First-principles data

Compound & Space group & Case & Theory & Result \\
\hline
cubic perovskite CsCdF3 & Pm-3m & +1% uniaxial strain along [110] & GGA-PBEsol & lowest ω_opt(Γ) (< 0 if imaginary) 73.91 cm-1 \\
HfTa2 & Fd-3m & - & WC & DOS near EF (about ±0.2 eV) 2.053 states/eV per atom \\